First-principles data

Q: What does PBE give for the (100) face of ordered ReSi0.5Ge0.5 (space group P2_1, no. 4) (4.8 Å film)?
A: The density of electronic states g(E) within roughly 0.2 eV on either side of the Fermi level is 0.692 states/eV per atom.

Q: What does PBE give for a substitutional W impurity in hexagonal close-packed rhenium (1 in 36) (remark: doubtful: it includes the strain energy of another functional's geometry)?
A: The ΔE_sub is 0.54 eV.

Q: What does LDA give for a (001) film of Pt2Ni3Cu (about 12 Å thick ({101} on the underlying tetragonal axes)) (remark: doubtful)?
A: The lattice constant a is 2.621 angstrom, the b lattice parameter is 4.361 angstrom, the nearest-neighbor distance averaged over all atoms is 2.491 angstrom and the distance between the outermost atomic planes is 10.31 angstrom.

Q: What does PBE+D3(BJ) give for the (11-20) face of ordered Cd0.5Hg0.5Te (space group R3m, no. 160) (6.9 Å film)?
A: The surface formation energy is 0.41 J m-2.

Task: estimate the LDA result for ordered Hf0.5Zr0.5Si (space group Pmc2_1, no. 26).
Answer: computed band-gap energy 0.00 eV

Task: estimate the optB88-vdW result for a slab model of the (001) surface of nickel monosilicide (NiSi) (about 9 Å thick).
Answer: workfunction 4.82 eV

Task: estimate the PBE result for a slab model of the (101) surface of germanium dioxide (GeO2) (about 7 Å thick, with S for the outermost O).
Answer: electron affinity χ 5.15 eV

Q: What does optB88-vdW give for the tungsten rhenium selenide WReSe4 (space group Cm, no. 8) (remark: doubtful: it includes the strain energy of another functional's geometry)?
A: The formation energy from the elements is -0.30 eV atom⁻¹.